Computed values

With hybrid DFT (HSE06), we obtain for trigonal HfHgSe$_2$ [P3m1, No. 156] a calculated E$_g$ of 0.80 eV. With hybrid DFT (HSE06), we obtain for tetragonal Zr$_4$NiCu [I422, No. 97] a calculated E$_g$ of 0.00 eV. Calculations on monoclinic Pb$_2$HgO$_2$Cl$_2$ [C2/m, No. 12] with hybrid DFT (HSE06) yield a calculated E$_g$ of 3.38 eV. Calculations on trigonal TiMoSi$_3$C$_5$ [P3m1, No. 156] (-1% biaxial strain in the (0001) plane) with LDA+SOC yield a calculated E$_g$ of 0.00 eV.